Computed values

Formula; Space group; System; Functional; Result
Cu4Zr2Te5S; Cm; +4.5% biaxial (001) strain at constant perpendicular cell length; evGW@r²SCAN; calculated smallest direct gap 1.051 eV
NbRu2Cu3Al2; P3m1; -; TM; density of electronic states g(E) within roughly 0.2 eV on either side of the Fermi level 0.414 states/eV per atom